{"formula": "CS₂ (carbon disulfide)", "sg": "P4₂/mnm", "case": "P = 2 GPa", "xc": "LDA", "CBM effective mass [m₀]": 0.66}
{"formula": "Rb2SI4", "sg": "I4/mmm", "xc": "AM05", "CBM effective mass [m₀]": 0.58}
{"formula": "Mg2 Se5 Sn1 Sr2", "sg": "I4mm", "xc": "r2SCAN", "CBM effective mass [m₀]": 0.19}
{"formula": "SiO2", "sg": "P21/c", "case": "-2.25% biaxial strain in the (100) plane", "expt.": "SiO2 (amorphous): electron mass 0.5 m_e (film, tunnelling effective mass, thermally grown thin oxide, Fowler-Nordheim tunnelling)", "xc": "r2SCAN", "CBM effective mass [m₀]": 0.56}
{"formula": "CH8N4O4S", "sg": "P-1", "case": "at 1 GPa", "xc": "r2SCAN+rVV10", "CBM effective mass [m₀]": 4.68}
{"formula": "Cd1 Li1 P1 S4", "sg": "I4̄", "xc": "TPSS", "CBM effective mass [m₀]": 1.71}
{"formula": "MgBeCd2Te4", "sg": "P3m1", "case": "on the lattice of MgBeZn2Te4", "xc": "HSE06", "CBM effective mass [m₀]": 0.18}
{"formula": "K2NiF4-type barium orthostannate", "case": "uniaxial [110] strain of +2%, laterally clamped", "xc": "r2SCAN", "CBM effective mass [m₀]": 0.39}